[DFT (r2SCAN)] H₁₀MgRb₂Si₂Zn₂ (C2/c, #15): optical dielectric constant calculated with r2SCAN = 3.69